First-principles data

compound, space group, case, theory, remark, result
GaSnTe, #166, "sheet, 1-layer slab", rVV10, -, formation energy -0.1 eV/atom
Lu5Si3O, Fmmm, "neutral O vacancy, 36-atom cell", r2SCAN+D4, -, density of states within about 0.4 eV of the Fermi level 0.594 states/eV per atom
Na2ZrCl6, #148, "sheet, 1-layer slab", r2SCAN+D3(BJ)-ATM, -, hole mass (harmonic mean over directions) 5.979 m_e
RbGeF2Cl, P21/m, "Br substituting for Cl, 1 in 6", BEEF-vdW, doubtful: it includes the strain energy of another functional's geometry, substitution energy 0.4 eV
Pd3AgZn, #12, -, r2SCAN+SOC, doubtful: it includes the strain energy of another functional's geometry, formation energy -0.3 eV/atom
NbAuAl, #194, "(11-20) slab, 8.8 Å thick film", HSE06, -, density of states within about 0.2 eV of the Fermi level 0.374 states/eV per atom
CaHf4Zn5, #123, -, PET-OMAD-S (machine-learned potential), -, formation energy -0.2 eV/atom
Si2CN4, Pc, -, HSE06, -, theoretical widest gap near the Fermi level 5.798 eV; theoretical gap between filled and empty levels 5.798 eV
TaWMo, #107, "(110) slab, 13.5 Å thick film", HSE06, -, theoretical band gap 0.0 eV
Zr2Ti3Ge4, #14, -, HSEsol, -, theoretical band gap 0.0 eV
PdCu2Sn2, #187, "(11-20) slab, 8.8 Å thick film", PET-OMat-S (machine-learned potential), -, surface energy 0.7 J/m2
ordered In0.375Ga0.625Sb, #156, "Pb dopant on a Ga site (site 1 of 5), site fraction 1/15", LDA, doubtful: it includes the strain energy of another functional's geometry, substitution energy 0.8 eV